First-principles data

When Mn3Fe3Ni4 (P4/mmm) is calculated with MEAM (force field), the volume is 12 Å³/atom.

When a neutral vacant Ti site (Va_Ti) (next to 6 Al and 6 Ti) in Al3CuTi2 (#156) (vs. pure elements, 24 atoms/cell) is calculated with r²SCAN, the formation energy is 2.3 eV.